crystal, symmetry, case, functional, remark, result
monoclinic Zn7Al3, C2/m, -, HSE06 hybrid DFT, -, density of states N(E) averaged over approximately EF ± 0.2 eV 0.271 states/eV per atom
Ti2ZrRuN4, P-6m2, on the lattice of Ti2MoRuN4, DFT (PBEsol), -, density of states N(E) averaged over approximately EF ± 0.2 eV 0.546 states/eV per atom
L10 AuCu, P4/mmm, +1.6% uniaxial strain along [110], r2SCAN meta-GGA, -, density of states N(E) averaged over approximately EF ± 0.2 eV 0.287 states/eV per atom; strain energy 0.517 meV per atom; uniaxial tensile stress (negative in compression) -0.080 GPa
Rb3ReH6, Fm-3m, on the lattice of Cs3ReH6, SCAN, -, density of states N(E) averaged over approximately EF ± 0.2 eV 0.637 states/eV per atom; degree of spin polarisation around EF -100 %; max. atomic spin moment ms 1.895 Bohr magnetons
monoclinic PdPt2AsTe, P2_1/m, -, HSE06 hybrid DFT, -, density of states N(E) averaged over approximately EF ± 0.2 eV 0.322 states/eV per atom
rhombohedral GeSi7C2, R3m, -0.5% biaxial strain in the (11-20) plane, GFN1-xTB (tight binding), -, density of states N(E) averaged over approximately EF ± 0.2 eV 0.076 states/eV per atom
trigonal Pt2Co3Si4, P3m1, -, WC, -, density of states N(E) averaged over approximately EF ± 0.2 eV 0.586 states/eV per atom
WC-type RuB, -, "+1.6% uniaxial strain along [11-20], other dimensions held", DFT (PBEsol), -, density of states N(E) averaged over approximately EF ± 0.2 eV 0.287 states/eV per atom; Fermi velocity averaged over the Fermi surface 6.434 10⁵ m/s; strain energy 4.254 meV per atom; uniaxial tensile stress (negative in compression) 8.520 GPa
cubic IrNi, Pm-3m, -, DFT (PBEsol), -, density of states N(E) averaged over approximately EF ± 0.2 eV 1.192 states/eV per atom; Fermi velocity averaged over the Fermi surface 3.948 10⁵ m/s
orthorhombic Ag2LaRh, Cmcm, -, DFT (PBEsol), -, density of states N(E) averaged over approximately EF ± 0.2 eV 0.579 states/eV per atom
orthorhombic TiHf5NiPt, Pmm2, -, r2SCAN meta-GGA, -, density of states N(E) averaged over approximately EF ± 0.2 eV 1.109 states/eV per atom
Ca2Au4Zn3Ga, P-4m2, "-4.5% uniaxial strain along [110], other dimensions held", vdW-DF-C09, doubtful, density of states N(E) averaged over approximately EF ± 0.2 eV 0.397 states/eV per atom
orthorhombic Hf3Ga3Al2, Pmmm, on the lattice of Ti3Ga3Al2, HSE06 hybrid DFT, -, density of states N(E) averaged over approximately EF ± 0.2 eV 0.306 states/eV per atom; G_VRH 111.8 GPa; E_VRH 279.4 GPa; Poisson's ratio (Hill) 0.250; longitudinal wave speed cL in a polycrystal 5.617 km/s; vt (polycrystal) 3.244 km/s
NbW3Mo, Fmm2, at 4 GPa, DFT (PBEsol), -, density of states N(E) averaged over approximately EF ± 0.2 eV 0.444 states/eV per atom
orthorhombic Zr2TaGe6, C222, -, r2SCAN meta-GGA, -, density of states N(E) averaged over approximately EF ± 0.2 eV 0.289 states/eV per atom
tetragonal Pd5PbAs, P4/mmm, -0.8% biaxial strain in the (001) plane, r2SCAN meta-GGA, doubtful, density of states N(E) averaged over approximately EF ± 0.2 eV 0.402 states/eV per atom; strain energy 1.161 meV per atom
Ru2NiSn3, Cmmm, -, BEEF-vdW, -, density of states N(E) averaged over approximately EF ± 0.2 eV 0.627 states/eV per atom
epsilon-TiO, -, -1.5% biaxial strain in the (0001) plane, HSE06 hybrid DFT, -, density of states N(E) averaged over approximately EF ± 0.2 eV 0.044 states/eV per atom; strain energy 6.493 meV per atom; direction-averaged in-plane stress σip (positive for tension) -6.976 GPa
hexagonal Mn, P6_3/mmc, "at 10 GPa, started as P63/mmc", DFT-LDA, -, density of states N(E) averaged over approximately EF ± 0.2 eV 1.242 states/eV per atom
rock-salt YSe, -, -, DFT (PBEsol), -, density of states N(E) averaged over approximately EF ± 0.2 eV 0.483 states/eV per atom; Fermi velocity averaged over the Fermi surface 8.718 10⁵ m/s
Au3Al5, Pmmm, -, HSE06 hybrid DFT, -, density of states N(E) averaged over approximately EF ± 0.2 eV 0.299 states/eV per atom
Hf2Ti2IrCu, P4/mmm, -, AM05, -, density of states N(E) averaged over approximately EF ± 0.2 eV 0.485 states/eV per atom
tetragonal LaCoGe3, I4mm, +2% biaxial strain in the (001) plane, HSE06 hybrid DFT, -, density of states N(E) averaged over approximately EF ± 0.2 eV 0.277 states/eV per atom
Ti3NbCN2, Imm2, -, MS-B86bl, -, density of states N(E) averaged over approximately EF ± 0.2 eV 0.551 states/eV per atom
rhombohedral Zr2NbB6, R-3m, on the lattice of NbW2B6, rMS-RPBEl, -, density of states N(E) averaged over approximately EF ± 0.2 eV 0.192 states/eV per atom
tetragonal YPdAl5, P4/mmm, -, LDA (VWN), -, density of states N(E) averaged over approximately EF ± 0.2 eV 0.317 states/eV per atom
tetragonal Nb2Ga, I4/mmm, -, DFT-LDA, -, density of states N(E) averaged over approximately EF ± 0.2 eV 0.956 states/eV per atom; Fermi velocity averaged over the Fermi surface 2.983 10⁵ m/s
Sc2InN, R-3m, -, DFT (PBEsol), -, density of states N(E) averaged over approximately EF ± 0.2 eV 0.522 states/eV per atom; Fermi velocity averaged over the Fermi surface 4.438 10⁵ m/s
1T-TaTe2, P-3m1, -, DFT-LDA, -, density of states N(E) averaged over approximately EF ± 0.2 eV 0.576 states/eV per atom; Fermi velocity averaged over the Fermi surface 5.401 10⁵ m/s
rhombohedral CoPd2PtTe6, R-3, at 1.5 GPa, rev-vdW-DF2, -, density of states N(E) averaged over approximately EF ± 0.2 eV 0.489 states/eV per atom
trigonal Zr3SSe3Te2, P3m1, -1.2% biaxial strain in the (0001) plane, r2SCAN+D3(BJ), -, density of states N(E) averaged over approximately EF ± 0.2 eV 0.212 states/eV per atom; strain energy 3.181 meV per atom; direction-averaged in-plane stress σip (positive for tension) -1.578 GPa
orthorhombic IrGe, Pnma, -, HSE06 hybrid DFT, -, density of states N(E) averaged over approximately EF ± 0.2 eV 0.394 states/eV per atom